Simulation summary

| crystal | space group | functional | result |
|---|---|---|---|
| Ge2ON2 | Imm2 | HSE06 hybrid DFT | calculated direct band gap 4.72 eV |
| Cu2HgGeTeS3 | Cm | HSE06 hybrid DFT | calculated direct band gap 0.91 eV; calculated density 5.84 g cm⁻³; E_hull (compound itself excluded from the hull) 61 meV atom⁻¹ |